Relaxed structures from a DFT study of the reaction Sn-O-H* + TiCl4 → Sn-O-TiCl3* + HCl (next cycle's ligand exchange; following O-H* + SnCl4 → O-SnCl3* + HCl and then O-SnCl3* + H2O → O-SnCl2(OH)* + HCl and then O-SnCl2(OH)* + H2O → O-SnCl(OH)2* + HCl and then O-SnCl(OH)2* + H2O → O-Sn(OH)3* + HCl; the grafted Sn is bonded to one O and one OH of the surface) on α-cristobalite SiO2(101) with 4.9 single silanols per nm²

They can include metastable forms, forms that only their symmetry keeps from distorting, and reference structures, such as a clean host or a free molecule. Many lattices were held, and may come from another functional. Learned potentials proposed many of the starting structures, and made any amorphous part.

A slab (4 Cl, 18 H, 67 O, 32 Si, 1 Sn and 1 Ti atoms), relaxed in r2SCAN+rVV10 with the first 40 atoms held:
123
Lattice="12.8567 0 0 -2.0524 12.6918 0 0 0 27.5" pbc="T T F"
H 7.08 2.814 6
H 3.353 5.987 6
H -0.375 9.16 6
H 8.755 12.333 6
H 1.73 0.184 6.474
H 10.859 3.357 6.474
H 7.132 6.53 6.474
H 3.405 9.703 6.474
O 5.86 1.102 7.332
O 2.133 4.275 7.332
O 11.262 7.448 7.332
O 7.535 10.621 7.332
Si 6.589 2.542 7.355
Si 2.862 5.715 7.355
Si -0.866 8.888 7.355
Si 8.264 12.061 7.355
Si 2.254 0.294 7.843
O 9.266 0.518 7.774
Si 11.383 3.467 7.843
O 5.539 3.691 7.774
Si 7.656 6.64 7.843
O 1.812 6.864 7.774
Si 3.929 9.813 7.843
O 10.942 10.037 7.774
O 0 2.816 7.898
O 9.129 5.989 7.898
O 5.402 9.162 7.898
O 1.675 12.335 7.898
Si 5.232 0.017 8.345
O 2.383 1.84 8.29
Si 1.505 3.19 8.345
O 11.512 5.013 8.29
Si 10.634 6.363 8.345
O 7.785 8.186 8.29
Si 6.907 9.536 8.345
O 4.058 11.358 8.29
O 7.806 2.577 8.414
O 4.078 5.75 8.414
O 0.351 8.923 8.414
O 9.48 12.096 8.414
Si 10.778 11.239 8.848
Si 9.102 1.717 8.857
O 10.41 2.667 8.869
Si 5.381 4.899 8.855
O 6.686 5.848 8.865
Si 1.645 8.065 8.85
O 2.955 9.014 8.868
O -0.774 12.194 8.866
O 5.258 0.657 9.831
O 10.656 6.999 9.826
O 6.992 10.151 9.829
O 1.532 3.773 9.854
O 1.399 7.494 10.341
O 10.56 10.66 10.333
O 8.871 1.144 10.355
O 5.195 4.382 10.374
O 9.333 5.223 11.233
O 5.538 8.424 11.192
O 1.751 11.629 11.156
Si 4.581 0.353 11.262
O 0.07 2.123 11.31
Si 0.892 3.519 11.314
Si 10.023 6.692 11.275
Si 6.334 9.833 11.258
O 8.936 7.828 11.643
O 5.282 11.031 11.552
O 3.594 1.556 11.673
O -0.1 4.746 11.655
Si 9.381 1.28 11.887
Si 5.689 4.563 11.909
Si 1.915 7.673 11.862
Si 11.061 10.81 11.863
O 10.849 0.638 12.046
O 3.387 7.026 12.003
O -0.314 10.192 12.018
O 7.17 3.963 12.101
O 9.481 2.822 12.347
Si 4.896 7.478 12.343
O 2.07 9.233 12.27
Si 1.212 10.609 12.31
O -1.683 12.364 12.306
O 5.754 0.294 12.391
Si 12.378 1.043 12.389
O 2.05 3.5 12.449
Si 8.726 4.252 12.389
O 5.748 6.106 12.404
O 11.198 6.752 12.381
O 7.449 9.833 12.421
Si 5.04 12.149 12.679
O 8.35 0.444 12.836
Si 3.416 2.709 12.805
O 4.67 3.717 12.825
Si -0.356 5.886 12.779
Si 8.784 8.973 12.793
O 10.038 9.986 12.785
O 0.916 6.886 12.859
O 4.985 8.381 13.703
O 1.414 11.368 13.716
O 12.56 1.76 13.839
O 8.915 4.975 13.835
H 4.991 10.318 14.003
O 4.692 11.255 14.059
H 9.815 5.008 14.19
O -0.718 5.19 14.205
O 3.376 2.071 14.298
H 8.469 7.368 14.31
O 8.651 8.313 14.256
H -0.331 4.325 14.389
H 4.31 8.346 14.401
H 12.552 1.2 14.628
H 2.549 1.74 14.68
H 4.774 1.112 15.215
Sn 2.723 11.367 15.165
O 5.384 0.462 15.617
Cl -0.23 9.278 15.59
O 3.283 9.538 15.617
Cl 10.102 11.399 15.625
H 2.563 9.119 16.11
Cl 1.45 0.878 16.52
Ti -0.745 11.231 16.575
O 1.285 11.459 16.691
H 1.45 12.319 17.111
Cl -1.187 10.765 18.646

A slab (4 Cl, 18 H, 67 O, 32 Si, 1 Sn and 1 Ti atoms), relaxed in r2SCAN+rVV10 with the first 40 atoms held:
123
Lattice="12.8567 0 0 -2.0524 12.6918 0 0 0 27.5" pbc="T T F"
H 7.08 2.814 6
H 3.353 5.987 6
H -0.375 9.16 6
H 8.755 12.333 6
H 1.73 0.184 6.474
H 10.859 3.357 6.474
H 7.132 6.53 6.474
H 3.405 9.703 6.474
O 5.86 1.102 7.332
O 2.133 4.275 7.332
O 11.262 7.448 7.332
O 7.535 10.621 7.332
Si 6.589 2.542 7.355
Si 2.862 5.715 7.355
Si -0.866 8.888 7.355
Si 8.264 12.061 7.355
Si 2.254 0.294 7.843
O 9.266 0.518 7.774
Si 11.383 3.467 7.843
O 5.539 3.691 7.774
Si 7.656 6.64 7.843
O 1.812 6.864 7.774
Si 3.929 9.813 7.843
O 10.942 10.037 7.774
O 0 2.816 7.898
O 9.129 5.989 7.898
O 5.402 9.162 7.898
O 1.675 12.335 7.898
Si 5.232 0.017 8.345
O 2.383 1.84 8.29
Si 1.505 3.19 8.345
O 11.512 5.013 8.29
Si 10.634 6.363 8.345
O 7.785 8.186 8.29
Si 6.907 9.536 8.345
O 4.058 11.358 8.29
O 7.806 2.577 8.414
O 4.078 5.75 8.414
O 0.351 8.923 8.414
O 9.48 12.096 8.414
Si 1.646 8.064 8.85
Si 10.779 11.239 8.85
Si 9.102 1.718 8.852
O 10.41 2.668 8.869
Si 5.38 4.897 8.853
O 6.685 5.848 8.865
O 2.954 9.015 8.869
O -0.774 12.195 8.867
O 5.252 0.66 9.829
O 1.546 3.789 9.845
O 10.65 6.998 9.828
O 6.971 10.158 9.83
O 8.874 1.135 10.345
O 1.411 7.478 10.336
O 10.572 10.666 10.342
O 5.194 4.359 10.364
O 5.557 8.419 11.203
O 1.784 11.618 11.176
Si 4.59 0.356 11.267
O 0.078 2.129 11.269
Si 0.897 3.527 11.297
O 9.316 5.258 11.265
Si 10.032 6.713 11.29
Si 6.33 9.84 11.269
O -0.111 4.738 11.638
O 5.275 11.027 11.597
O 3.581 1.543 11.678
O 8.977 7.876 11.668
Si 9.399 1.286 11.869
Si 5.702 4.534 11.894
Si 1.94 7.645 11.854
Si 11.091 10.83 11.866
O 10.868 0.638 12.021
O 3.416 7.007 11.995
O -0.29 10.2 12.023
O 7.178 3.916 12.079
O 9.516 2.833 12.308
Si 4.927 7.45 12.345
O 2.087 9.203 12.263
Si 1.247 10.586 12.319
O -1.648 12.388 12.297
O 5.771 0.336 12.384
Si 12.394 1.056 12.352
O 2.049 3.504 12.437
Si 8.724 4.243 12.39
O 5.783 6.079 12.372
O 11.222 6.76 12.383
O 7.463 9.86 12.417
Si 5.046 12.18 12.693
O 8.372 0.461 12.828
Si 3.411 2.707 12.8
O 4.675 3.702 12.818
Si -0.344 5.873 12.772
O 0.947 6.848 12.848
Si 8.809 9.028 12.807
O 10.057 10.052 12.821
O 5.063 8.298 13.727
O 1.465 11.309 13.735
O 12.565 1.779 13.805
O 8.874 4.918 13.859
O 4.685 11.382 14.117
H 9.77 5.025 14.206
O -0.701 5.163 14.192
H 5.087 10.498 14.205
O 3.343 2.081 14.298
H -0.355 4.275 14.337
O 8.707 8.404 14.29
H 8.214 7.587 14.408
H 4.369 8.364 14.403
H -0.17 1.208 14.575
H 2.501 1.772 14.66
H 4.602 1.07 15.334
Cl -0.64 8.693 15.268
Sn 2.67 11.329 15.265
O 3.515 9.596 15.662
O 5.167 0.432 15.813
H 3.103 9.162 16.427
Cl 1.343 0.777 16.46
H 0.074 12.402 16.51
O 1.087 11.014 16.576
Ti 0.174 9.611 17.079
Cl 1.624 8.23 18.033
Cl -1.416 10.24 18.443

A slab (4 Cl, 18 H, 67 O, 32 Si, 1 Sn and 1 Ti atoms), relaxed in r2SCAN+rVV10 with the first 40 atoms held:
123
Lattice="12.8567 0 0 -2.0524 12.6918 0 0 0 27.5" pbc="T T F"
H 7.08 2.814 6
H 3.353 5.987 6
H -0.375 9.16 6
H 8.755 12.333 6
H 1.73 0.184 6.474
H 10.859 3.357 6.474
H 7.132 6.53 6.474
H 3.405 9.703 6.474
O 5.86 1.102 7.332
O 2.133 4.275 7.332
O 11.262 7.448 7.332
O 7.535 10.621 7.332
Si 6.589 2.542 7.355
Si 2.862 5.715 7.355
Si -0.866 8.888 7.355
Si 8.264 12.061 7.355
Si 2.254 0.294 7.843
O 9.266 0.518 7.774
Si 11.383 3.467 7.843
O 5.539 3.691 7.774
Si 7.656 6.64 7.843
O 1.812 6.864 7.774
Si 3.929 9.813 7.843
O 10.942 10.037 7.774
O 0 2.816 7.898
O 9.129 5.989 7.898
O 5.402 9.162 7.898
O 1.675 12.335 7.898
Si 5.232 0.017 8.345
O 2.383 1.84 8.29
Si 1.505 3.19 8.345
O 11.512 5.013 8.29
Si 10.634 6.363 8.345
O 7.785 8.186 8.29
Si 6.907 9.536 8.345
O 4.058 11.358 8.29
O 7.806 2.577 8.414
O 4.078 5.75 8.414
O 0.351 8.923 8.414
O 9.48 12.096 8.414
Si 1.648 8.067 8.846
Si 10.78 11.238 8.849
Si 9.107 1.718 8.857
O 10.408 2.674 8.867
Si 5.378 4.894 8.858
O 6.682 5.846 8.865
O 2.956 9.018 8.87
O -0.773 12.193 8.865
O 5.243 0.656 9.831
O 1.533 3.834 9.821
O 10.637 6.998 9.83
O 6.972 10.166 9.826
O 1.421 7.49 10.338
O 10.578 10.65 10.336
O 8.926 1.135 10.36
O 5.174 4.349 10.365
O 0.075 2.161 11.225
O 5.552 8.439 11.202
O 1.766 11.645 11.216
Si 4.573 0.386 11.272
Si 0.868 3.574 11.264
O 9.25 5.314 11.287
Si 10.005 6.749 11.293
Si 6.323 9.861 11.262
O -0.147 4.781 11.606
O 5.264 11.052 11.576
O 3.575 1.582 11.666
O 8.978 7.943 11.659
Si 9.416 1.328 11.896
Si 5.662 4.523 11.904
Si 1.93 7.664 11.858
Si 11.086 10.864 11.858
O 3.411 7.053 12.038
O 10.891 0.731 12.146
O 7.138 3.909 12.095
O -0.307 10.217 12.063
O -1.624 12.431 12.217
O 9.489 2.882 12.306
Si 4.942 7.462 12.349
O 2.053 9.22 12.298
O 5.764 0.36 12.383
Si 12.446 1.11 12.369
O 2.029 3.584 12.385
Si 8.676 4.278 12.404
O 5.766 6.076 12.35
O 11.194 6.787 12.388
O 7.444 9.901 12.419
Si 1.225 10.622 12.361
Si 5.043 12.21 12.667
O 8.369 0.484 12.826
Si 3.342 2.732 12.8
O 4.63 3.712 12.844
Si -0.37 5.896 12.762
O 0.923 6.877 12.846
Si 8.801 9.084 12.808
O 10.04 10.118 12.83
O 5.135 8.293 13.736
O -0.16 1.775 13.833
O 1.456 11.301 13.797
O 8.813 4.937 13.879
H 5.121 10.497 14.145
O 4.693 11.375 14.093
H 0.751 1.74 14.164
O 2.969 2.098 14.234
H 9.704 5.058 14.232
O -0.727 5.19 14.179
O 8.706 8.461 14.291
H -0.323 4.339 14.383
H 8.117 7.715 14.441
H 4.44 8.286 14.419
H 2.305 8.867 14.511
H 3.632 1.548 14.711
O 2.971 9.2 15.134
Sn 2.77 11.281 15.272
O 4.83 0.553 15.452
H 5.244 0.847 16.271
H 0.505 10.513 16.415
Cl 0.644 7.65 16.485
O 1.419 10.617 16.707
Cl 3.988 7.295 17.23
Ti 2.377 8.821 17.193
Cl 4.215 10.738 17.19
Cl 1.994 9.051 19.339

A slab (4 Cl, 18 H, 67 O, 32 Si, 1 Sn and 1 Ti atoms), relaxed in r2SCAN+rVV10 with the first 40 atoms held:
123
Lattice="12.8567 0 0 -2.0524 12.6918 0 0 0 27.5" pbc="T T F"
H 7.08 2.814 6
H 3.353 5.987 6
H -0.375 9.16 6
H 8.755 12.333 6
H 1.73 0.184 6.474
H 10.859 3.357 6.474
H 7.132 6.53 6.474
H 3.405 9.703 6.474
O 5.86 1.102 7.332
O 2.133 4.275 7.332
O 11.262 7.448 7.332
O 7.535 10.621 7.332
Si 6.589 2.542 7.355
Si 2.862 5.715 7.355
Si -0.866 8.888 7.355
Si 8.264 12.061 7.355
Si 2.254 0.294 7.843
O 9.266 0.518 7.774
Si 11.383 3.467 7.843
O 5.539 3.691 7.774
Si 7.656 6.64 7.843
O 1.812 6.864 7.774
Si 3.929 9.813 7.843
O 10.942 10.037 7.774
O 0 2.816 7.898
O 9.129 5.989 7.898
O 5.402 9.162 7.898
O 1.675 12.335 7.898
Si 5.232 0.017 8.345
O 2.383 1.84 8.29
Si 1.505 3.19 8.345
O 11.512 5.013 8.29
Si 10.634 6.363 8.345
O 7.785 8.186 8.29
Si 6.907 9.536 8.345
O 4.058 11.358 8.29
O 7.806 2.577 8.414
O 4.078 5.75 8.414
O 0.351 8.923 8.414
O 9.48 12.096 8.414
Si 1.651 8.069 8.849
Si 9.107 1.717 8.858
O 10.408 2.674 8.867
Si 5.379 4.893 8.854
O 6.681 5.849 8.866
O 2.957 9.02 8.867
Si 10.78 11.237 8.852
O -0.774 12.193 8.866
O 5.228 0.658 9.829
O 1.51 3.838 9.819
O 10.658 7.001 9.825
O 6.95 10.191 9.818
O 10.579 10.639 10.338
O 8.927 1.138 10.362
O 5.191 4.321 10.354
O 1.447 7.512 10.353
O 9.24 5.308 11.247
O 5.507 8.477 11.168
O 1.748 11.667 11.242
Si 4.556 0.409 11.276
O 0.082 2.159 11.254
Si 0.852 3.586 11.267
Si 9.999 6.741 11.27
Si 6.287 9.894 11.25
O -0.173 4.788 11.61
O 8.963 7.933 11.61
O 5.238 11.078 11.601
O 3.56 1.614 11.658
Si 9.414 1.329 11.9
Si 5.673 4.516 11.891
Si 1.941 7.697 11.88
Si 11.076 10.84 11.868
O 7.15 3.913 12.124
O 3.425 7.096 12.084
O -0.311 10.212 12.088
O 10.886 0.729 12.155
O -1.651 12.407 12.228
O 9.503 2.887 12.302
O 5.795 6.082 12.28
Si 4.975 7.465 12.327
O 2.06 9.25 12.33
O 5.756 0.409 12.375
Si 12.443 1.099 12.388
O 2.028 3.636 12.369
Si 8.695 4.283 12.388
O 11.162 6.788 12.394
O 7.43 9.924 12.391
Si 1.217 10.644 12.396
Si 5.019 12.243 12.689
O 8.358 0.505 12.833
Si 3.328 2.767 12.791
O 4.629 3.734 12.84
Si -0.38 5.918 12.757
O 0.912 6.892 12.834
Si 8.755 9.062 12.758
O 10.025 10.063 12.824
O 5.186 8.235 13.747
O 8.911 4.978 13.846
O 1.431 11.346 13.82
O -0.161 1.743 13.857
O 4.643 11.453 14.125
H 0.758 1.743 14.169
O 2.929 2.148 14.221
H 9.808 4.918 14.207
O -0.751 5.237 14.186
O 8.425 8.363 14.186
H 4.983 10.541 14.21
H 5.977 8.033 14.262
H 8.809 7.497 14.363
H -0.218 4.5 14.503
H 2.739 8.884 14.624
H 3.597 1.614 14.719
O 3.13 9.412 15.333
Sn 2.703 11.42 15.334
O 4.783 0.7 15.419
H 5.167 1.008 16.249
H 0.475 10.526 16.39
Cl 0.848 7.708 16.533
O 1.348 10.746 16.74
Ti 2.462 9.018 17.304
Cl 4.103 11.103 17.354
Cl 4.14 7.596 17.537
Cl 1.912 9.31 19.411

A slab (4 Cl, 18 H, 67 O, 32 Si, 1 Sn and 1 Ti atoms), relaxed in r2SCAN+rVV10 with the first 40 atoms held:
123
Lattice="12.8567 0 0 -2.0524 12.6918 0 0 0 27.5" pbc="T T F"
H 7.08 2.814 6
H 3.353 5.987 6
H -0.375 9.16 6
H 8.755 12.333 6
H 1.73 0.184 6.474
H 10.859 3.357 6.474
H 7.132 6.53 6.474
H 3.405 9.703 6.474
O 5.86 1.102 7.332
O 2.133 4.275 7.332
O 11.262 7.448 7.332
O 7.535 10.621 7.332
Si 6.589 2.542 7.355
Si 2.862 5.715 7.355
Si -0.866 8.888 7.355
Si 8.264 12.061 7.355
Si 2.254 0.294 7.843
O 9.266 0.518 7.774
Si 11.383 3.467 7.843
O 5.539 3.691 7.774
Si 7.656 6.64 7.843
O 1.812 6.864 7.774
Si 3.929 9.813 7.843
O 10.942 10.037 7.774
O 0 2.816 7.898
O 9.129 5.989 7.898
O 5.402 9.162 7.898
O 1.675 12.335 7.898
Si 5.232 0.017 8.345
O 2.383 1.84 8.29
Si 1.505 3.19 8.345
O 11.512 5.013 8.29
Si 10.634 6.363 8.345
O 7.785 8.186 8.29
Si 6.907 9.536 8.345
O 4.058 11.358 8.29
O 7.806 2.577 8.414
O 4.078 5.75 8.414
O 0.351 8.923 8.414
O 9.48 12.096 8.414
Si 1.645 8.064 8.848
Si 10.78 11.238 8.85
Si 9.107 1.719 8.858
O 10.409 2.674 8.868
Si 5.378 4.896 8.86
O 6.684 5.846 8.864
O 2.954 9.015 8.869
O -0.774 12.194 8.866
O 5.238 0.647 9.834
O 1.535 3.833 9.821
O 10.651 6.999 9.827
O 6.973 10.167 9.828
O 1.393 7.473 10.328
O 10.581 10.656 10.341
O 8.926 1.149 10.366
O 5.182 4.371 10.377
O 0.083 2.149 11.219
O 5.529 8.443 11.178
O 1.731 11.67 11.249
Si 4.569 0.392 11.279
Si 0.862 3.571 11.257
O 9.236 5.307 11.253
Si 9.999 6.739 11.276
Si 6.315 9.855 11.261
O -0.168 4.769 11.592
O 8.97 7.933 11.627
O 5.271 11.056 11.587
O 3.595 1.614 11.662
Si 1.909 7.663 11.847
Si 9.407 1.341 11.904
Si 5.648 4.566 11.921
Si 11.077 10.858 11.869
O 3.385 7.026 11.991
O 7.123 3.951 12.138
O -0.319 10.212 12.091
O 10.884 0.754 12.16
O 2.063 9.225 12.228
O -1.643 12.424 12.243
O 9.467 2.895 12.324
Si 4.892 7.489 12.333
O 5.767 0.352 12.381
Si 12.444 1.115 12.372
O 2.013 3.592 12.387
Si 8.67 4.301 12.399
O 5.749 6.118 12.375
O 11.168 6.766 12.392
O 7.433 9.875 12.424
Si 1.223 10.603 12.373
Si -0.382 5.886 12.749
Si 5.046 12.211 12.679
O 8.365 0.495 12.836
Si 3.338 2.755 12.796
O 0.896 6.877 12.834
Si 8.792 9.055 12.792
O 10.017 10.108 12.826
O 4.61 3.755 12.856
O 5.005 8.353 13.704
O -0.156 1.799 13.83
O 1.457 11.244 13.825
O 8.863 5.003 13.855
H 0.764 1.783 14.141
H 5.08 10.455 14.092
O 4.725 11.369 14.111
O 2.971 2.106 14.227
H 9.771 5.053 14.188
O -0.725 5.16 14.165
H -0.381 4.269 14.301
H 8.402 7.46 14.302
O 8.69 8.378 14.253
H 4.229 8.497 14.294
H 3.655 1.541 14.661
O 4.918 0.588 15.269
O 3.175 9.348 15.331
Sn 2.784 11.3 15.275
H 5.357 0.921 16.061
H 3.356 9.088 16.243
H 0.268 11.15 16.268
O 1.153 11.194 16.654
Cl 3.775 11.417 17.633
Ti 1.366 11.693 18.519
Cl -0.827 11.684 18.728
Cl 3.856 1.088 18.987
Cl 1.897 10.306 20.12

A slab (4 Cl, 18 H, 67 O, 32 Si, 1 Sn and 1 Ti atoms), relaxed in r2SCAN+rVV10 with the first 40 atoms held:
123
Lattice="12.8567 0 0 -2.0524 12.6918 0 0 0 27.5" pbc="T T F"
H 7.08 2.814 6
H 3.353 5.987 6
H -0.375 9.16 6
H 8.755 12.333 6
H 1.73 0.184 6.474
H 10.859 3.357 6.474
H 7.132 6.53 6.474
H 3.405 9.703 6.474
O 5.86 1.102 7.332
O 2.133 4.275 7.332
O 11.262 7.448 7.332
O 7.535 10.621 7.332
Si 6.589 2.542 7.355
Si 2.862 5.715 7.355
Si -0.866 8.888 7.355
Si 8.264 12.061 7.355
Si 2.254 0.294 7.843
O 9.266 0.518 7.774
Si 11.383 3.467 7.843
O 5.539 3.691 7.774
Si 7.656 6.64 7.843
O 1.812 6.864 7.774
Si 3.929 9.813 7.843
O 10.942 10.037 7.774
O 0 2.816 7.898
O 9.129 5.989 7.898
O 5.402 9.162 7.898
O 1.675 12.335 7.898
Si 5.232 0.017 8.345
O 2.383 1.84 8.29
Si 1.505 3.19 8.345
O 11.512 5.013 8.29
Si 10.634 6.363 8.345
O 7.785 8.186 8.29
Si 6.907 9.536 8.345
O 4.058 11.358 8.29
O 7.806 2.577 8.414
O 4.078 5.75 8.414
O 0.351 8.923 8.414
O 9.48 12.096 8.414
Si 1.652 8.067 8.847
Si 9.108 1.72 8.852
O 10.408 2.677 8.867
Si 5.376 4.891 8.853
O 6.68 5.847 8.866
O 2.955 9.023 8.869
Si 10.78 11.238 8.85
O -0.773 12.194 8.866
O 5.244 0.662 9.828
O 1.529 3.845 9.816
O 10.632 7.003 9.828
O 6.939 10.173 9.828
O 5.17 4.299 10.341
O 1.457 7.489 10.343
O 10.588 10.646 10.339
O 8.942 1.129 10.352
O 0.095 2.177 11.24
O 1.775 11.658 11.222
Si 4.57 0.405 11.269
Si 0.874 3.597 11.266
O 9.228 5.352 11.304
Si 10 6.777 11.297
O 5.528 8.477 11.252
Si 6.306 9.894 11.28
O -0.144 4.802 11.609
O 5.261 11.093 11.619
O 3.565 1.597 11.66
O 8.989 7.985 11.656
Si 9.454 1.354 11.876
Si 5.684 4.489 11.867
Si 1.961 7.668 11.866
Si -1.752 10.865 11.858
O 10.916 0.735 12.142
O 7.155 3.855 12.052
O 3.437 7.059 12.091
O -0.287 10.218 12.068
O 5.818 6.053 12.24
O -1.6 12.435 12.201
O 9.544 2.913 12.253
O 2.081 9.229 12.295
O 5.76 0.398 12.384
Si 12.472 1.113 12.372
O 2.046 3.624 12.375
Si 8.676 4.275 12.389
O 11.195 6.809 12.386
Si 4.988 7.427 12.374
O 7.456 9.958 12.409
Si 1.245 10.626 12.363
Si 5.059 12.286 12.674
O 8.392 0.547 12.82
Si 3.346 2.753 12.792
O 4.65 3.713 12.837
Si -0.366 5.923 12.761
O 0.931 6.897 12.843
Si 8.798 9.122 12.806
O 10.063 10.127 12.842
O -0.137 1.751 13.846
O 5.285 8.072 13.828
O 1.482 11.3 13.801
O 8.761 4.88 13.886
H 0.781 1.746 14.161
O 2.954 2.126 14.224
H 9.633 5.084 14.246
O -0.723 5.233 14.186
O 4.725 11.58 14.167
O 8.647 8.503 14.287
H -0.278 4.414 14.427
H 4.555 8.379 14.399
H 2.471 8.895 14.436
H 7.843 8.008 14.478
H 5.405 11.004 14.55
H 3.594 1.568 14.722
O 3.119 9.24 15.073
Sn 2.78 11.302 15.285
O 4.696 0.558 15.54
H 5.141 0.868 16.337
Cl 0.887 7.502 16.406
H 0.581 10.358 16.427
O 1.496 10.501 16.703
Cl 4.248 7.319 17.12
Ti 2.558 8.747 17.121
Cl 4.299 10.793 17.161
Cl 2.2 8.924 19.276

A slab (3 Cl, 17 H, 67 O, 32 Si, 1 Sn and 1 Ti atoms), relaxed in r2SCAN+rVV10 with the first 40 atoms held:
121
Lattice="12.8567 0 0 -2.0524 12.6918 0 0 0 27.5" pbc="T T F"
H 7.08 2.814 6
H 3.353 5.987 6
H -0.375 9.16 6
H 8.755 12.333 6
H 1.73 0.184 6.474
H 10.859 3.357 6.474
H 7.132 6.53 6.474
H 3.405 9.703 6.474
O 5.86 1.102 7.332
O 2.133 4.275 7.332
O 11.262 7.448 7.332
O 7.535 10.621 7.332
Si 6.589 2.542 7.355
Si 2.862 5.715 7.355
Si -0.866 8.888 7.355
Si 8.264 12.061 7.355
Si 2.254 0.294 7.843
O 9.266 0.518 7.774
Si 11.383 3.467 7.843
O 5.539 3.691 7.774
Si 7.656 6.64 7.843
O 1.812 6.864 7.774
Si 3.929 9.813 7.843
O 10.942 10.037 7.774
O 0 2.816 7.898
O 9.129 5.989 7.898
O 5.402 9.162 7.898
O 1.675 12.335 7.898
Si 5.232 0.017 8.345
O 2.383 1.84 8.29
Si 1.505 3.19 8.345
O 11.512 5.013 8.29
Si 10.634 6.363 8.345
O 7.785 8.186 8.29
Si 6.907 9.536 8.345
O 4.058 11.358 8.29
O 7.806 2.577 8.414
O 4.078 5.75 8.414
O 0.351 8.923 8.414
O 9.48 12.096 8.414
Si 1.646 8.064 8.848
Si 9.102 1.718 8.854
O 10.409 2.668 8.868
Si 5.38 4.897 8.855
O 6.684 5.849 8.864
O 2.955 9.015 8.869
Si 10.779 11.239 8.851
O -0.772 12.192 8.866
O 5.259 0.651 9.832
O 1.55 3.796 9.84
O 10.65 6.996 9.83
O 6.974 10.163 9.829
O 8.87 1.14 10.349
O 1.406 7.473 10.331
O 10.57 10.668 10.344
O 5.193 4.367 10.368
O 0.067 2.132 11.237
O 5.558 8.421 11.186
O 1.765 11.631 11.186
Si 4.577 0.368 11.265
Si 0.891 3.527 11.287
O 9.297 5.263 11.261
Si 10.029 6.711 11.29
Si 6.333 9.839 11.265
O -0.121 4.741 11.617
O 5.269 11.021 11.598
O 3.59 1.57 11.659
O 8.98 7.881 11.668
Si 1.93 7.643 11.848
Si 9.392 1.295 11.875
Si 5.68 4.543 11.905
Si 11.079 10.848 11.871
O 10.862 0.661 12.031
O 3.41 7.016 11.992
O -0.307 10.207 12.039
O 7.158 3.93 12.101
O 2.074 9.205 12.247
O 9.491 2.84 12.322
Si 4.921 7.463 12.333
Si 1.233 10.586 12.316
O -1.654 12.407 12.285
O 5.754 0.328 12.394
Si 12.394 1.078 12.351
O 2.034 3.512 12.431
Si 8.707 4.255 12.394
O 5.772 6.091 12.382
O 11.212 6.747 12.39
O 7.458 9.856 12.42
Si 5.037 12.181 12.681
O 8.36 0.459 12.829
Si 3.386 2.706 12.812
O 4.646 3.722 12.826
Si -0.348 5.861 12.765
O 0.937 6.846 12.842
Si 8.809 9.03 12.808
O 10.044 10.067 12.826
O 5.048 8.345 13.697
O 1.464 11.284 13.748
O 12.544 1.813 13.796
O 8.878 4.943 13.858
H 5.05 10.453 14.135
O 4.67 11.356 14.108
H 9.78 5.01 14.202
O -0.691 5.139 14.181
O 3.174 2.058 14.272
H -0.348 4.245 14.31
O 8.702 8.392 14.287
H 8.348 7.501 14.367
H 4.378 8.359 14.401
H 0.143 1.32 14.488
H 3.914 1.57 14.675
Sn 2.709 11.269 15.234
Cl -0.273 8.633 15.45
O 5.152 0.458 15.64
O 3.506 9.51 15.65
Cl -1.714 11.948 15.825
H 2.934 9.06 16.285
H 4.825 0.669 16.524
Ti -0.321 10.454 16.687
O 1.295 11.08 16.683
Cl -0.865 9.97 18.758
